Y2RuIr3Si4 [P-4m2, no. 115], 193Ir Mössbauer spectroscopy by r²SCAN → average Mössbauer isomer shift (IS) referenced to iridium metal 1.04 mm/s
Y3Ir4P4 [Immm, no. 71], 193Ir Mössbauer spectroscopy by r²SCAN → average Mössbauer isomer shift (IS) referenced to iridium metal -0.07 mm/s
VRh2Ir8 [C2/m], 193Ir Mössbauer spectrum by r²SCAN → average Mössbauer isomer shift (IS) referenced to iridium metal 0.44 mm/s
Cr3Rh2Ir3 [Immm, no. 71], 193Ir Mössbauer spectroscopy by r²SCAN → average Mössbauer isomer shift (IS) referenced to iridium metal 1.05 mm/s
YMgZr2Ir4 [R-3m, no. 166], 193Ir Mössbauer spectroscopy by r²SCAN → average Mössbauer isomer shift (IS) referenced to iridium metal 1.09 mm/s
NiIr5Ga6 [P2/m, no. 10], 193Ir Mössbauer spectroscopy by r²SCAN → average Mössbauer isomer shift (IS) referenced to iridium metal -0.95 mm/s
CoNiIr2 [I-4m2, no. 119], 193Ir Mössbauer spectroscopy by r²SCAN → average Mössbauer isomer shift (IS) referenced to iridium metal 0.75 mm/s
V5FeIr4 [P4/mmm, no. 123], 193Ir Mössbauer spectroscopy by r²SCAN → average Mössbauer isomer shift (IS) referenced to iridium metal 1.29 mm/s